Calculated properties

Crystal, Symmetry, System, Theory, Remark, Result
Pt2Zn4AlSi (11-20) surface, P-6m2, 6.3 Å film, r2SCAN, -, mean nearest-neighbour (NN) spacing 2.496 Å; geometric slab thickness excluding atomic radii 4.366 Å; minimum nearest-neighbour distance 2.306 Å
SrCo2Ga2, I4/mmm, "neutral Co vacancy, 25-atom cell", r2SCAN, -, mean radial shift ⟨Δr⟩ of the defect's first neighbours (negative if inward) -0.311 Å; maximum host-atom displacement 0.386 Å
TiMoAl4, -, "thin (001)-oriented layer, about 12 Å thick ({001} on the underlying tetragonal axes), with Cu for the outermost Ti", MS1, -, "near-Fermi-level density of states (DOS, window half-width ≈ 0.2 eV) 0.741 states/eV per atom"
LuBiO3, Pnma, -, r²SCAN+D3(BJ), -, m_e* 0.70 m0
zinc germanate (Zn2GeO4), R-3, "In_Zn defect (site 1 of 2), 1 in 12", HSE06, doubtful: it includes the strain energy of another functional's geometry, substitutional energy 1.92 eV
Hf2CSe, P63/mmc, "(11-20) surface, 8.5 Å film", HSE06, -, calculated band gap 0.00 eV
NbWS4, R3m, "W_Nb× defect (site 2 of 2), 36-atom cell, from the pure elements", r²SCAN+D3(BJ), -, formation enthalpy 0.73 eV
InBiTe2, R3m, "(11-20) surface, 13.1 Å film", HISS, -, ionization energy 4.88 eV
HfZrTa2Se8, C2/m, "sheet, 1 layer", r²SCAN+D3(BJ), -, work function φ 4.98 eV
Y6MoO12, R-3, "La_Y defect, 8.33% La", DD-r²SCANH, -, calculated width of the largest electronic gap close to E_F 4.509 eV; calculated energy separation between the highest filled and lowest empty states 4.509 eV
SrCaMgP2, -, "thin (110)-oriented layer, about 8 Å thick (on the ordered crystal's own axes)", HSE06, -, calculated minimum direct band gap 1.442 eV
Ni6Zn2N, P4/mmm, "In substituting for Zn, 1 in 8", r²SCAN+SOC, -, substitutional energy 0.33 eV